MgHf2Ta2C2 [P-3m1] was studied in r2SCAN, where its formation energy per atom equals -0.59 eV atom⁻¹. Within PBEsol+DMFT at 600 K with a fixed double counting, La2FeTiPN3 [P4/nmm] (double counting: fixed, bands: pbesol, kelvin: 600) is found to have a magnetic-ion contribution to the states at the poorer edge of the DMFT gap (0 if there is no gap or a wide band sets it) of 0.00 %.